Simulation summary

tetragonal SrIn4 [I4/mmm, #139], (1 1 2) surface plane, In-terminated, with SrIn2 beneath by r2SCAN meta-GGA => outer atoms move out from slab middle (In) -0.20 Å
orthorhombic FeUSe3 [Cmcm, #63], (0 1 0) surface plane, terminated by half a plane of Fe, with Se beneath by r2SCAN meta-GGA => outer atoms move out from slab middle (Fe) -1.74 Å
monoclinic Ag2SO3 [P21/c, #14], (0 0 1) surface plane, O-terminated, with Ag beneath by r2SCAN meta-GGA => outer atoms move out from slab middle (O) 0.13 Å
trigonal GeSb4Te4 [P-3m1, #164], (10-10) surface plane, terminated by half a plane of GeTe2, with Sb2Te beneath by r2SCAN+rVV10 => outer atoms move out from slab middle (Ge) -0.32 Å, outer atoms move out from slab middle (Te) 0.06 Å
orthorhombic MgAg3Zn4 [Immm, #71], (1 1 4) surface plane, MgAg3Zn4-terminated, with MgAg3Zn4 beneath by r2SCAN meta-GGA => outer atoms move out from slab middle (Zn) 0.11 Å, outer atoms move out from slab middle (Ag) 0.04 Å, outer atoms move out from slab middle (Mg) 0.24 Å
rhombohedral Hf2ZrN2 [R-3m, #166], (0001) surface plane, Hf-terminated, with N beneath by r2SCAN meta-GGA => outer atoms move out from slab middle (Hf) -0.03 Å
monoclinic NbAs2 [C2/m, #12], (2 0 -1) surface plane, As-terminated, with As and Nb beneath by r2SCAN meta-GGA => outer atoms move out from slab middle (As) -0.02 Å
tetragonal TbMgSn [I4/mmm, #139], (0 0 1) surface plane, Tb-terminated, with Sn beneath by r2SCAN meta-GGA => outer atoms move out from slab middle (Tb) -0.11 Å
trigonal AgScP2Se6 [P-31c, #163], (0001) surface plane, terminated by 3 Se, with P beneath by r2SCAN+rVV10 => outer atoms move out from slab middle (Se) 0.02 Å
monoclinic NaSbS2, (0 0 1) surface plane, NaSbS2-terminated, with NaSbS2 beneath by r2SCAN meta-GGA => outer atoms move out from slab middle (S) -0.03 Å, outer atoms move out from slab middle (Na) 0.02 Å, outer atoms move out from slab middle (Sb) -0.16 Å
BaSb2F12 [P-1], (-111) surface, ending in F over half a plane of F, F, Sb, F, 2 F and Ba by r2SCAN+rVV10 => outer atoms move out from slab middle (F) 0.09 Å
orthorhombic K3NbS4 [Pnma, #62], (0 0 1) surface plane, KS-terminated, with 2 S, Nb and 2 K beneath by r2SCAN+rVV10 => outer atoms move out from slab middle (K) 0.27 Å, outer atoms move out from slab middle (S) -0.18 Å
monoclinic Y5PTe5 [C2/m, #12], (0 1 0) surface plane, Y5PTe5-terminated, with Y5PTe5 beneath by r2SCAN+rVV10 => outer atoms move out from slab middle (P) -0.20 Å, outer atoms move out from slab middle (Y) -0.21 Å
Rb4Fe2O5 [C2/c], (010) surface, ending in Rb over Rb and 2 O by r2SCAN+U => outer atoms move out from slab middle (Rb) -0.40 Å
CaF2-type PtGa2, (1 0 0) surface plane, terminated by half a plane of Pt, with 2 Ga beneath by r2SCAN meta-GGA => outer atoms move out from slab middle (Pt) -0.39 Å
ThCr2Si2-type CeIr2Si2, (1 0 1) surface plane, terminated by half a plane of Ce, with Ir beneath by r2SCAN meta-GGA => outer atoms move out from slab middle (Ce) -0.07 Å
α-MnAs [P63/mmc, #194], (10-10) surface plane, As-terminated, with 2 Mn beneath by r2SCAN meta-GGA => outer atoms move out from slab middle (As) -0.04 Å
tetragonal Zr2Pd2GaBi [I-42d, #122], (1 1 0) surface plane, Zr2Pd2GaBi-terminated, with Zr2Pd2GaBi beneath by r2SCAN meta-GGA => outer atoms move out from slab middle (Pd) -0.14 Å, outer atoms move out from slab middle (Ga) -0.32 Å, outer atoms move out from slab middle (Bi) 0.30 Å
hexagonal Sc3IrGa5 [P-62m, #189], (10-10) surface plane, Sc-terminated, with Ga beneath by r2SCAN meta-GGA => outer atoms move out from slab middle (Sc) -0.15 Å
monoclinic SrRhSi2 [P21/m, #11], (0 0 1) surface plane, Si-terminated, with Sr beneath by r2SCAN meta-GGA => outer atoms move out from slab middle (Si) -0.49 Å
SrB4S7 [Pmn21], (110) surface, ending in B over S by r2SCAN meta-GGA => outer atoms move out from slab middle (B) -0.44 Å
alpha-KYW2O8, (2 2 -1) surface plane, terminated by half a plane of O, with O, KWO, half a plane of O and YO beneath by r2SCAN meta-GGA => outer atoms move out from slab middle (O) 0.93 Å
orthorhombic BaZrF6 [Cmme, #67], (1 1 0) surface plane, terminated by 2 F, with F beneath by r2SCAN meta-GGA => outer atoms move out from slab middle (F) 0.00 Å
rhombohedral Ba3CaPdO6 [R-3c, #167], (11-20) surface plane, terminated by 2 Ba, with 2 O beneath by r2SCAN meta-GGA => outer atoms move out from slab middle (Ba) -0.16 Å
rhombohedral ScCrS3 [R-3, #148], (0001) surface plane, Sc-terminated, with 3 S beneath by r2SCAN meta-GGA => outer atoms move out from slab middle (Sc) -1.95 Å
orthorhombic TaNiB2 [Pnma, #62], (0 0 1) surface plane, B-terminated, with Ta beneath by r2SCAN meta-GGA => outer atoms move out from slab middle (B) -0.04 Å
orthorhombic Mn3Ni2RhP3 [Amm2, #38], (0 1 0) surface plane, Mn-terminated, with P beneath by r2SCAN meta-GGA => outer atoms move out from slab middle (Mn) -0.12 Å
tetragonal Gd2Cu2In [P4/mbm, #127], (1 0 0) surface plane, Gd-terminated, with Cu beneath by r2SCAN meta-GGA => outer atoms move out from slab middle (Gd) -0.12 Å
HoRh [Pm-3m], (100) surface, ending in half a plane of Ho over Rh by r2SCAN meta-GGA => outer atoms move out from slab middle (Ho) -0.25 Å
trigonal BaCu2GeS4 [P3121, #152], (10-12) surface plane, CuS2-terminated, with Ge beneath by r2SCAN meta-GGA => outer atoms move out from slab middle (S) 0.10 Å, outer atoms move out from slab middle (Cu) -0.88 Å
EuAl2Ge2 [P-3m1], (10-10) surface, ending in half a plane of Eu over AlGe by r2SCAN meta-GGA => outer atoms move out from slab middle (Eu) -0.12 Å
B2 NiSi [Pm-3m], (111) surface, ending in half a plane of Si over Ni by r2SCAN meta-GGA => outer atoms move out from slab middle (Si) -0.09 Å